Calculated properties

## Ge(110) surface with each topmost Ge atom bonded to one H atom, etch step (*Ge)(*GeH)Ge(OH)2 + H2O(g) → (*Ge)Ge(OH)3 + *GeH2 (H2O breaking the Ge-Ge chain bond; once the site has reacted with 1 H2O), simulation cell of 1.36 nm²
rev-vdW-DF2//r2SCAN+rVV10 results
remark: r2SCAN+rVV10 missed its lab check on barriers
intrinsic activation barrier (referenced to the adsorbed reactants): 1.63 eV
E_TS (relative to separated reactants): 1.18 eV
E_a,rev: 0.65 eV

## Si(100)-(2×1) fully covered by NH₂–Si–Si–H dimers, all oriented the same way within the row, etch step (*Si)2(*SiH)Si(NH2) + HF(g) → (*Si)(*SiH)SiF(NH2) + *SiH (HF breaking the Si-Si back bond), simulation cell of 1.18 nm²
RPBE//r2SCAN+rVV10 results
remark: r2SCAN+rVV10 missed its lab check on barriers
intrinsic activation barrier (referenced to the adsorbed reactants): 1.87 eV
E_TS (relative to separated reactants): 1.37 eV
E_a,rev: 1.56 eV

## H-covered Ge(001)-2×1, reaction SiHCl3(g) + H* → SiHCl2* + HCl(g) (exchange with a surface group; the molecule's Si atom gives one of its own H atoms to the leaving group, and takes the surface's) at a surface Sn atom next to Ge, A = 2.56 nm² per surface cell
RPBE//r2SCAN+rVV10 results
remark: not checked against measurements
activation barrier from an intermediate: 2.05 eV
TS energy vs. separated reactants: 2.13 eV
energy barrier of the reverse surface reaction, from adsorbed products: 1.27 eV
overall energy barrier including desorption (largest rise from any state to a later one): 2.13 eV

## fluorinated α-Al₂O₃(0001) with 10.2 F/nm², ligand transfer F* + Ga(NMe2)3 → NMe2* + GaF(NMe2)2, which hands NMe2 to a top Al atom (originally bonded to 2 O and 2 F), surface area of 1.37 nm² per cell
r2SCAN+rVV10 results
remark: this method missed its lab check on barriers; a higher saddle may lie on the way; a lower path may exist; the saddle may be that of another motion; the starting site has a lower form
ΔE‡ relative to the adsorbed state: 1.64 eV
E_TS relative to the separated reactants: -0.75 eV
transition-state energy relative to the adsorbed products: 1.12 eV
overall barrier including desorption (largest rise from any state to a later one): 2.47 eV

## Si₃N₄ (amorphous, surface F: 4.3 nm⁻², surface NH: 4.3 nm⁻²), etch step (*N)SiF3 + CH3F(g) → *N(CH3) + SiF4(g) (CH3F breaking the last Si-N back bond; once the site has reacted with 2 HF), four-coordinate Si site, Si-F = 1.57/1.58/1.58 Å and Si-N = 1.67 Å in the initial state, 1.67 Å bond dissociates, 1.16 nm² periodic cell
r2SCAN+rVV10 results
remark: this method missed its lab check on barriers; its edge-sharing tetrahedra may be unusually reactive; one patch of a glass that a learned potential made; one site of one small amorphous model; the surface is metastable, as it has a lower form
intrinsic activation barrier (referenced to the adsorbed reactants): 2.67 eV
E_TS (relative to separated reactants): 2.23 eV
backward activation energy E_a,b (adsorbed products as reference): 3.23 eV

## α-cristobalite SiO₂(101) with a single-silanol density of 4.9 nm⁻², reaction O-AlH2(NMe3)* + H2O → O-AlH(OH)(NMe3)* + H2 (co-reactant's ligand exchange; following O-H* + AlH3(NMe3) → O-AlH2(NMe3)* + H2; the grafted Al is bonded to one O of the surface), in-plane supercell area of 1.63 nm²
rev-vdW-DF2//r2SCAN+rVV10 results
remark: r2SCAN+rVV10 missed its lab check on barriers; a higher saddle may lie on the way
transition-state energy above the adsorbed reactants: 0.53 eV
energy of the transition state with respect to the infinitely separated reactants: -0.21 eV
reverse energy barrier from the product state before desorption: 1.35 eV

## chlorine-passivated Si₀.₅Ge₀.₅(100)-2×1 surface with a single Cl bonded to every dimer atom, etch step (*Ge)GeCl3 + H(g) → *Ge• + GeHCl3(g) (H• breaking the last Ge-Ge back bond; once the site has reacted with 2 Cl2), at a site with one Ge that starts bonded to Cl at 2.17, Cl at 2.17, Cl at 2.19 and Ge at 2.57 Å, whose 2.57 Å bond breaks, 1.22 nm² cell
HSE06-D3(BJ)//r2SCAN+rVV10 results
remark: this method missed its lab check on barriers; a lower path may exist; includes the strain of a crowded layer; one random arrangement of the alloy; semilocal DFT tends to lower or remove radicals' barriers
intrinsic activation barrier (referenced to the adsorbed reactants): 0.35 eV
E_TS (relative to separated reactants): 0.32 eV
overall energy barrier (largest increase from any state to a subsequent one, including desorption): 0.42 eV

## rutile TiO₂(110) slab chlorinated to 2.6 terminal Cl and 2.6 bridging Cl per square nanometer, etch step *TiCl + HF(g) → *TiCl-F + H (on 1 O) (HF splitting its H-F bond), surface area of 1.15 nm² per cell
rev-vdW-DF2//r2SCAN+rVV10 results
remark: not checked against measurements; a barrierless path may exist; a higher saddle may lie on the way; includes the strain of a crowded layer; sensitive to the slab's thickness; the saddle covers only a later part of the step; the saddle may be that of another motion
ΔE‡ relative to the adsorbed state: 0.31 eV
E_TS relative to the separated reactants: -0.49 eV

## fluorinated bixbyite In2O3(111), with 3.4 F per nm², ligand transfer F* + Ga(NMe2)3 → NMe2* + GaF(NMe2)2, which hands NMe2 to a top In atom (originally bonded to 3 O and 3 F), 1.78 nm² cell
r2SCAN+rVV10 results
remark: this method missed its lab check on barriers; a higher saddle may lie on the way; the reagent may bind far more strongly at the surface's O
ΔE‡ relative to the adsorbed state: 2.17 eV

## bare Co(0001), reaction GaMe3 → GaMe2* + Me* (dissociative adsorption), 0.84 nm² cell
r2SCAN+rVV10 results
remark: this method missed its lab check on barriers; no saddle was found; the barrier from the intact adsorbed state is unknown
barrier height with respect to the start of the path: 0.00 eV

## GaN (101̄0) surface, otherwise clean, reaction H2(g) + C2H5* → H* + C2H6(g) (exchange with a surface group; the molecule's H atom bonds to the surface group's C atom, and the rest of the molecule stays on the surface) at a surface Ga atom, H* on an N next to the site, 1.32 nm² cell
RPBE//r2SCAN+rVV10 results
remark: not checked against measurements
transition-state energy relative to the adsorbed state: 1.17 eV
TS energy vs. separated reactants: 1.22 eV
energy barrier of the reverse surface reaction, from adsorbed products: 1.08 eV
overall energy barrier including desorption (largest rise from any state to a later one): 1.22 eV